DFT results

| Crystal | Case | Theory | Remark | Molecular adsorption energy (negative if bound) [eV] |
|---|---|---|---|---|
| amorphous SiO₂ film surface with an areal OH density of 4.1/nm² | MoCl5 adsorbed on a full inhibitor layer of (3-aminopropyl)triethoxysilane (bound by APTES + H* → SiC7H18NO2* + C2H6O; 1.4 per nm²), less one molecule per cell,, supercell area of 1.45 nm² | HSE06-D3(BJ)//r2SCAN+rVV10 | not checked against measurements; one patch of a glass that a learned potential made; the slab has a lower form | -1.51 |